We ran CCSD(T)//ωB97X-D3(BJ) on cleavage of the GeCl3–NSi2H6 bond in gas-phase GeCl3(NSi2H6) (remark: not checked against measurements) and found that its energy required to break the bond at T = 0 K is 4.03 eV. We ran HSE06 on a Mg-site vacancy paired with Ti replacing Mg (V(Mg)–Ti(Mg)) in rock-salt MgO (lowest-energy configuration for each charge state) (remark: the supercell may bias an open shell's anisotropy; not checked against measurements) and found that its minimum dE_f/dε over defect orientations for biaxial tensile strain in the (001) plane, q = -2, E_F at the VBM is -128 meV/%, its max. slope of formation energy vs. (001) biaxial tensile strain across orientational variants of the defect, q = -2, E_F = VBM is -86 meV/%, its strain derivative of the defect formation energy for uniaxial stress along [110] (tensile strain positive), charge state -2, E_F at the VBM, minimum over defect orientations is -61 meV/% and its formation energy change per unit tensile strain under [110] uniaxial stress, highest value over orientations, q = -2, E_F at the valence band maximum is -35 meV/%. We ran a mean-field microkinetic model on optB88-vdW//rev-vdW-DF2 (worse than guessing on published processes) on Mo5Si3-on-Mo5Si3(110) thermal ALD (Si-terminated starting surface, MoOCl4 pulse then SiH2Cl2 pulse) (doses: 10 Pa for 2 s then 100 Pa for 10 s, with 5 s purges) (remark: this model missed its lab check; some by-products' volatility is assumed; saturation is unsure, as dense layers rebuild the surface; no growth of Mo5Si3, with solid SiO2 favoured; that may be false, as this functional puts deposition too far uphill) and found that its net Mo atom uptake per ALD cycle at 100 °C is 0.00 atoms/nm², its net Si atom uptake per ALD cycle at 100 °C is 0.00 atoms/nm², its net Mo atom uptake per ALD cycle at 200 °C is 0.00 atoms/nm², its net Si atom uptake per ALD cycle at 200 °C is 0.00 atoms/nm², its net Mo atom uptake per ALD cycle at 300 °C is 0.00 atoms/nm² and its net Si atom uptake per ALD cycle at 300 °C is 0.00 atoms/nm². We ran PBEsol on r2SCAN geometries on Nb replacing Si (Nb(Si)) in nickel silicide (Ni2Si) (space group Pnma, orthorhombic) (remark: not checked against measurements) and found that its solution energy of Nb relative to bulk Nb and bulk Si is 2.01 eV. When a C-on-Si antisite defect paired with a C-on-Si antisite defect (C(Si)–C(Si)) in 4H-SiC (kk configuration on the Si sublattice in 4H, +1 charge state, total spin 1/2, near-C1 symmetry) is calculated with HSE06, the total spin population on the C atoms is 0.94 electrons and the total spin population on the Si atoms is 0.07 electrons. We ran detailed balance with unit sticking on optB88-vdW//rev-vdW-DF2 on AlH2(CH3) adsorbed on the Al/Cu-terminated (101) surface of θ-CuAl2 (remark: the same calculation in rev-vdW-DF2 missed its lab check on binding energies) and found that its log10 of the desorption rate constant in s⁻¹ at 200 °C is 1.1, its log10 of the desorption rate constant in s⁻¹ at 300 °C is 3.8 and its log10 of the desorption rate constant in s⁻¹ at 400 °C is 5.8. We ran LAK on r2SCAN geometries on an O atom (bonded to 1 In and 2 Ga; to 2 Ga and 1 Zn without the defect; 3.03 Å from the defect) at interstitial H (charge +1; as a hydroxyl; nearest metals Ga at 2.5 Å, Zn at 2.5 Å, Zn at 2.6 Å, In at 2.8 Å and Ga at 3.0 Å) in amorphous In-Ga-Zn oxide (In:Ga:Zn = 1:2:1) (remark: such values missed their lab check; a learned potential made the glass) and found that its electric quadrupole coupling constant C_Q of the O-17 nucleus is 5.63 MHz. We ran binary-encounter-Bethe (BEB) theory on G0W0 levels//ωB97X-D3(BJ) on gaseous CF2Cl2 (name: dichlorodifluoromethane) (remark: not checked against measurements) and found that its total electron-impact ionization cross section at 200 eV is 8.28 Å², its total electron-impact ionization cross section at 500 eV is 5.10 Å² and its total electron-impact ionization cross section at 1000 eV is 3.15 Å².